DFT results

compound & symmetry & case & theory & V/N [Å3/atom] \\
\hline
CoNiGeSi & Pm & -0.8% uniaxial strain along [100] & RPBE & 13.1 \\
BaCoOSe & Cmcm & - & PBE & 20.8 \\